Calculated properties

At the r2SCAN+U level, K2CeTa5O15 in P4/mbm shows a V/N of 13.5 Å^3/atom.